Computed values

Compound, Symmetry, System, Theory, Remark, Substitutional energy [eV]
L21 Ag2InSc, -, "Cu_Ag defect, 1 of 16 replaced", HSE06, -, 0.03
GaLaMgPd2, "I-4m2, tetragonal", "Ge_Ga defect, 1 of 5 replaced", r2SCAN, -, 0.13
CdHg2Te4Zn, "P-42m, tetragonal", "Mg_Zn defect, 1 of 4 replaced", HSE06, -, -0.83
BiIO4, Pca21, "Se substituting for O (site 2 of 4), 1 in 16", OFR2, doubtful: it includes the strain energy of another functional's geometry, 2.68